First-principles data

r²SCAN predicts that La2 O5 Sr2 in Cmce has a B0 of 109 GPa.